* SrMg2Ir2 (I4/mmm), (100) surface, 8.7 Å film: PBEsol surface energy σ 1.26 J m-2
* BaGa5 (P6/mmm), (10-10)-oriented surface, slab thickness = 7.9 Å: MACE-MPA-0 (machine-learned potential) surface energy σ 0.52 J m-2